With PBEsol+U, we obtain for CsRb2Cr3Se6 (cesium rubidium chromium selenide) (Cm, monoclinic) (remark: doubtful: it includes the strain energy of another functional's geometry) an alloy formation enthalpy from the R3m parent compounds RbCrSe2 and CsCrSe2 of 3.390 meV per atom.